Calculations on an excess fluorine atom in a-WN (mean of per-cell values, not corrected for tunneling) with RPBE + harmonic transition-state theory on rescaled r2SCAN geometries and vibrations (remark: not checked against measurements; a cell of the glass isn't fully settled; for H in metallic glasses such barriers are mostly above the measured ones; a learned potential made the glass; may be off by several orders of magnitude) yield a log10 of the diffusivity in m²/s (25 °C) of -50.2, a log10 of the diffusivity in m²/s (100 °C) of -41.4 and a log10 of the diffusivity in m²/s (400 °C) of -26.0.
Calculations on diffusion of interstitial carbon in cubic Rh (Fm-3m) with r2SCAN+rVV10 + harmonic transition-state theory on rescaled r2SCAN geometries and vibrations (remark: the same calculation in r2SCAN missed its lab check on diffusivities) yield a log10 of the diffusivity in m²/s (100 °C) of -28.9, a log10 of the diffusivity in m²/s (400 °C) of -18.8, a log10 of the diffusivity in m²/s (800 °C) of -14.1, an activation energy of diffusion (Arrhenius slope at 400 °C) of 1.69 eV and a log10 of the diffusion prefactor D0 in m²/s (400 °C) of -6.2.
With RPBE + harmonic transition-state theory on rescaled r2SCAN geometries and vibrations, we obtain for diffusion of interstitial chlorine in tetragonal TiAl₃ (I4/mmm) (direction of minimum diffusion coefficient: [001]) (remark: not checked against measurements; most of the impurity would be trapped at vacancies, so a measured diffusivity would be lower) a log10 of the diffusivity in m²/s (100 °C) of -12.8, a log10 of the diffusivity in m²/s (400 °C) of -9.7, a log10 of the diffusivity in m²/s (800 °C) of -8.3, an activation energy of diffusion (Arrhenius slope at 400 °C) of 0.50 eV and a log10 of the diffusion prefactor D0 in m²/s (400 °C) of -5.9.
Calculations on C migration by the interstitial mechanism in Ni2Si (Pnma) (in the fastest direction, along [010]) with PBEsol + harmonic transition-state theory on rescaled r2SCAN geometries and vibrations (remark: not checked against measurements) yield a log10 of the diffusivity in m²/s (100 °C) of -17.5, a log10 of the diffusivity in m²/s (400 °C) of -12.5, a log10 of the diffusivity in m²/s (800 °C) of -10.1, an activation energy of diffusion (Arrhenius slope at 400 °C) of 0.84 eV and a log10 of the diffusion prefactor D0 in m²/s (400 °C) of -6.2.